First-principles data

We ran SevenNet-0 (machine-learned potential) on the (010) surface of Hg2Zn2S3Se (Cm) (6.0 Å film) and found that its surface energy is 0.2 J/m2.
We ran HSE06 hybrid DFT on LaCuO3(100) surface (P21/c, no. 14) (12.8-Å-thick slab) and found that its surface energy is 0.7 J/m2.
When the (100) surface of KNa2VO4 (I-42m) (5.7 Å film) is calculated with HSE06 hybrid DFT, the surface energy is 0.4 J/m2.
When Hf3IrAl3Si2(10-10) surface (P-62m, no. 189) (22.7-Å-thick slab) is calculated with optB88-vdW (remark: doubtful: it includes the strain energy of another functional's geometry), the surface energy is 1.5 J/m2.
When RhPtPd4(001) surface (C2/m, no. 12) (8.4-Å-thick slab) is calculated with r2SCAN+SOC (remark: doubtful: it includes the strain energy of another functional's geometry), the surface energy is 1.8 J/m2.
When Fe5As(010) surface (Cmmm, no. 65) (11.8-Å-thick slab) is calculated with PET-OMat-S (machine-learned potential), the surface energy is 2.7 J/m2.
We ran MS1 on the (100) surface of AuIn6Bi2 (P2/m) (13.4 Å film) (remark: doubtful: it includes the strain energy of another functional's geometry) and found that its surface energy is 0.5 J/m2.
We ran DFT (PBEsol) on RuPS(100) surface (P21/c, no. 14) (10.7-Å-thick slab) and found that its surface energy is 1.4 J/m2.
When the (11-20) surface plane of potassium hexafluorobromate (KBrF6) (R-3m, no. 166) (11.5-Å-thick slab) is calculated with r2SCAN+rVV10, the surface energy is 0.2 J/m2.
We ran MACE-MPA-0 (machine-learned potential) on the (10-10) surface of Al5Si (P-62m) (8.4 Å film) and found that its surface energy is 0.8 J/m2.
When Zr2TaMoC4(11-20) surface (R3m, no. 160) (6.4-Å-thick slab) is calculated with r2SCAN meta-GGA, the surface energy is 3.0 J/m2.
We ran HSE06 hybrid DFT on the (100) surface of Sr2Ag2Ga (C2/c) (10.0 Å film) (remark: doubtful: it includes the strain energy of another functional's geometry) and found that its surface energy is 0.5 J/m2.
We ran MEAM (force field) on Ag9Cu(101) surface (P4/m, no. 83) (6.8-Å-thick slab) and found that its surface energy is 1.0 J/m2.
When Ba2Sr4Bi3O2(101) surface (I4/mmm, no. 139) (9.9-Å-thick slab) is calculated with WC (remark: doubtful: it includes the strain energy of another functional's geometry), the surface energy is 0.5 J/m2.
We ran HSE06 hybrid DFT on ZrTa2WC4(11-20) surface (R3m, no. 160) (6.3-Å-thick slab) (remark: doubtful: it includes the strain energy of another functional's geometry) and found that its surface energy is 3.3 J/m2.
We ran DFT-LDA on ordered Mg2In2.5Ga0.5(101) surface (P4/mmm, no. 123) (12.8-Å-thick slab) (remark: doubtful: it includes the strain energy of another functional's geometry) and found that its surface energy is 0.7 J/m2.
When WRh(100) surface (Pmma, no. 51) (8.8-Å-thick slab) is calculated with r2SCAN meta-GGA, the surface energy is 2.6 J/m2.
When the (11-20) surface of Cu6Al (R-3m) (5.2 Å film) is calculated with r2SCAN+D3(BJ)-ATM (remark: doubtful: it includes the strain energy of another functional's geometry), the surface energy is 1.9 J/m2.
We ran r2SCAN+SOC on ScCuGe(10-10) surface (P-62m, no. 189) (22.3-Å-thick slab) (remark: doubtful: it includes the strain energy of another functional's geometry) and found that its surface energy is 1.8 J/m2.
When the (100) surface plane of vanadium digermanide (VGe2) (I4/mmm, no. 139) (4.9-Å-thick slab) is calculated with r2SCAN meta-GGA, the surface energy is 1.6 J/m2.
When ZrCoCu2(100) surface (I4/mmm, no. 139) (5.4-Å-thick slab) is calculated with MS0 (remark: doubtful: it includes the strain energy of another functional's geometry), the surface energy is 1.7 J/m2.
When Ba2NiZn(11-20) surface (R3m, no. 160) (4.3-Å-thick slab) is calculated with DFT (PBEsol), the surface energy is 0.5 J/m2.
We ran HSE06 hybrid DFT on the (11-20) surface of NiBiTe (P3m1) (16.0 Å film) (remark: doubtful: it includes the strain energy of another functional's geometry) and found that its surface energy is 0.6 J/m2.
When the (100) surface of Ru3RhAl4 (I4/mmm) (10.5 Å film) is calculated with HSE06 hybrid DFT (remark: doubtful: it includes the strain energy of another functional's geometry), the surface energy is 2.5 J/m2.
We ran DFT (PBEsol) on the (100) surface of AuAgIn (P4/nmm) (8.9 Å film) and found that its surface energy is 0.9 J/m2.
When Mn2FePtNi2(110) surface (P4mm, no. 99) (7.7-Å-thick slab) is calculated with DFT (PBEsol), the surface energy is 2.2 J/m2.
When the (001) surface of PbNbF6 (Fm-3m) (8.8 Å film) is calculated with PET-MAD-S 1.6 (machine-learned potential), the surface energy is 0.1 J/m2.
We ran TM on Pb4CdS5(110) surface (I4, no. 79) (12.9-Å-thick slab) (remark: doubtful: it includes the strain energy of another functional's geometry) and found that its surface energy is 0.4 J/m2.
When Ca3Mg4Y2(11-20) surface (P-3m1, no. 164) (11.0-Å-thick slab) is calculated with r2SCAN+SOC (remark: doubtful: it includes the strain energy of another functional's geometry), the surface energy is 0.8 J/m2.
We ran r2SCAN meta-GGA on CaBe2Ge2-type CeNi2As2(100) surface (6.3-Å-thick slab) and found that its surface energy is 1.1 J/m2.
When ordered Mg0.5Hg0.5Se(010) surface (Cm, no. 8) (4.3-Å-thick slab) is calculated with DFT-LDA (remark: doubtful: it includes the strain energy of another functional's geometry), the surface energy is 0.4 J/m2.
We ran MACE-MPA-0 (machine-learned potential) on the (100) surface of Mg2SnSiP4 (I-4) (14.5 Å film) and found that its surface energy is 0.9 J/m2.